| Crystal | Space group | Functional | Result |
|---|---|---|---|
| Zn4LaSr3 | P4/mmm, #123 | r2SCAN | on-site magnetic moment m_La 0.12 μ_B |
| SrCo2(AsO4)2 | R-3 | r2SCAN+U | on-site magnetic moment m_Co 2.61 μ_B |
| IrNa5O6 | C2/m, #12 | r2SCAN | on-site magnetic moment m_Ir 0.79 μ_B |
| MnCrMoV | F-43m, #216 | r2SCAN | on-site magnetic moment m_V -1.53 μ_B; on-site magnetic moment m_Mo -0.71 μ_B; on-site magnetic moment m_Cr 1.28 μ_B; on-site magnetic moment m_Mn 1.80 μ_B |
| NpNaCsF6 | P-31c, #163 | r2SCAN | on-site magnetic moment m_Np 2.57 μ_B |
| NpCs2O2F4 | C2/m, #12 | r2SCAN+U | on-site magnetic moment m_Np 0.81 μ_B; on-site magnetic moment m_O -0.04 μ_B |
| MnV2Si | Ama2, #40 | r2SCAN | on-site magnetic moment m_Mn 1.53 μ_B |
| VCr2Ga | Ama2 | r2SCAN | on-site magnetic moment m_V -1.79 μ_B; on-site magnetic moment m_Ga -0.03 μ_B |
| Pt9MnY2 | P4/mmm, #123 | r2SCAN | on-site magnetic moment m_Mn 4.16 μ_B |
| CuPd2Mn | P4/mmm, #123 | r2SCAN | on-site magnetic moment m_Mn 4.13 μ_B; on-site magnetic moment m_Pd 0.17 μ_B |
| RbCuC2O6 | R-3, #148 | r2SCAN | on-site magnetic moment m_Cu 1.01 μ_B; on-site magnetic moment m_O 0.12 μ_B |
| Cu2AgSiS4 | I-42m, #121 | r2SCAN | on-site magnetic moment m_Ag 0.06 μ_B; on-site magnetic moment m_Cu 0.15 μ_B; on-site magnetic moment m_S 0.06 μ_B |
| Al3Ni2Eu2 | C2/m, #12 | r2SCAN | on-site magnetic moment m_Eu 6.76 μ_B |
| Pu3BaRb4O12 | Im-3m, #229 | r2SCAN | on-site magnetic moment m_Pu 1.92 μ_B |
| Ni9Mn2Nb | P4/mmm, #123 | r2SCAN | on-site magnetic moment m_Nb -0.07 μ_B; on-site magnetic moment m_Mn 3.67 μ_B |
| Zn4Co | I4/m, #87 | r2SCAN | on-site magnetic moment m_Co 1.27 μ_B |
| Ni6MnHf | P63/mmc, #194 | r2SCAN | on-site magnetic moment m_Hf -0.14 μ_B; on-site magnetic moment m_Mn 3.68 μ_B |
| NpLiCsCl6 | P-31c, #163 | r2SCAN+rVV10 | on-site magnetic moment m_Np 2.86 μ_B |
| Nb2Mg2CuO8 | C2/c, #15 | r2SCAN+U | on-site magnetic moment m_Cu 0.75 μ_B |
| HgCuAg2F6 | P21/c, #14 | r2SCAN+U | on-site magnetic moment m_Cu 0.79 μ_B |
| AlIrVHf | F-43m, #216 | r2SCAN | on-site magnetic moment m_Hf 0.10 μ_B; on-site magnetic moment m_V 2.42 μ_B; on-site magnetic moment m_Ir 0.04 μ_B |
| VGa2MgO6 | P1, #1 | r2SCAN+U | on-site magnetic moment m_V 0.77 μ_B |
| C16H28MnN10O10 | P-1 | r2SCAN+rVV10 | on-site magnetic moment m_Mn 4.25 μ_B |
| Cr2CoSeS3 | Imm2, #44 | r2SCAN | on-site magnetic moment m_Se -0.12 μ_B |
| NpBa2Rb3O6 | C2/m, #12 | r2SCAN | on-site magnetic moment m_Np 1.85 μ_B |
| Ni3MnSc2 | P63/mmc, #194 | r2SCAN | on-site magnetic moment m_Sc -0.25 μ_B; on-site magnetic moment m_Mn 3.32 μ_B; on-site magnetic moment m_Ni 0.40 μ_B |
| IrMgF6 | R-3, #148 | r2SCAN | on-site magnetic moment m_Ir 0.52 μ_B; on-site magnetic moment m_F 0.04 μ_B |
| CoFeY2Si2 | P-4m2, #115 | r2SCAN | on-site magnetic moment m_Fe 1.32 μ_B; on-site magnetic moment m_Co -1.01 μ_B |
| Pu2ThRb3S6 | C2/m, #12 | r2SCAN+rVV10 | on-site magnetic moment m_Th 0.07 μ_B; on-site magnetic moment m_Pu 5.01 μ_B |
| CrAsTe | P213, #198 | r2SCAN | on-site magnetic moment m_Cr 3.00 μ_B; on-site magnetic moment m_As -0.16 μ_B; on-site magnetic moment m_Te -0.08 μ_B |
| PuRbCsO3 | C2/c, #15 | r2SCAN+U | on-site magnetic moment m_Pu 3.35 μ_B |
| Fe11WLa | Imm2, #44 | r2SCAN | on-site magnetic moment m_La -0.31 μ_B; on-site magnetic moment m_W -0.71 μ_B |